According to EAM (force field), CoNi2Cu2 (#164) (remark: without LO-TO splitting) has a highest optical phonon frequency at Γ of 297 cm⁻¹.
According to MACE-MPA-0 (machine-learned potential), MgHg2ZnTe4 (#82) (remark: without LO-TO splitting) has a highest optical phonon frequency at Γ of 229 cm⁻¹.
According to SevenNet-l3i5 (machine-learned potential), CoAg5 (#65) (remark: not the ground state; without LO-TO splitting) has a highest optical phonon frequency at Γ of 174 cm⁻¹.
According to GGA-PBEsol, Be4OsGe (F-43m) (remark: without LO-TO splitting) has a highest optical phonon frequency at Γ of 771 cm⁻¹.
According to MACE-MPA-0 (machine-learned potential), TaPd5Zn4 (#123) (remark: without LO-TO splitting) has a highest optical phonon frequency at Γ of 184 cm⁻¹.
According to PET-OMAD-S+D3(BJ) (machine-learned potential), GaAlS3 (#36) (remark: without LO-TO splitting) has a highest optical phonon frequency at Γ of 428 cm⁻¹.
According to MACE-MPA-0 (machine-learned potential), Ba2HfTaO6 (#123) (remark: without LO-TO splitting) has a highest optical phonon frequency at Γ of 583 cm⁻¹.
According to MACE-MPA-0 (machine-learned potential), PtLi7 (Fm-3m) (remark: without LO-TO splitting) has a highest optical phonon frequency at Γ of 419 cm⁻¹.